DFT results

1. tetragonal HfO2 (P42/nmc), epitaxial constraint: polar phase (001), biaxial strain -3%, orientation chosen by lowest energy for this phase: HSE06 on r2SCAN+rVV10 geometries (remark: the same calculation in r2SCAN+rVV10 missed its lab check) energy relative to the polar Pca21 film 32.7 meV per formula unit